Calculated properties

| crystal | case | method | remark | result |
|---|---|---|---|---|
| amorphous indium-zinc oxide (2:1 In:Zn) | In atom (bonded to 5 O and 1 H; to 6 O without the defect; 2.05 Å from the defect) at an O vacancy holding one H (charge -1; as H on metal; the missing O was bonded to 4 In; nearest metals In at 2.0 Å, In at 2.2 Å, In at 2.3 Å, In at 2.6 Å and Zn at 3.5 Å) | DFT (r2SCAN) | such values missed their lab check, which had only other elements; a learned potential made the glass; it may ionize in a larger cell; metals trap two of the electrons, and in HSE06 such forms are almost never as stable as charge +1 | ¹¹⁵In nuclear quadrupole coupling constant (C_Q) -102 MHz; η (EFG) 0.74 |
| amorphous indium-zinc oxide (5:1 In:Zn) | In atom (bonded to 5 O; 3.75 Å from the defect) at interstitial H (charge -1; as a hydroxyl; nearest metals In at 2.5 Å, In at 2.6 Å, In at 2.6 Å, In at 2.8 Å and In at 2.9 Å) | LAK on r2SCAN geometries | such values missed their lab check, which had only other elements; a learned potential made the glass; it may ionize in a larger cell; metals trap two of the electrons, and in HSE06 such forms are almost never as stable as charge +1 | ¹¹⁵In nuclear quadrupole coupling constant (C_Q) -231 MHz |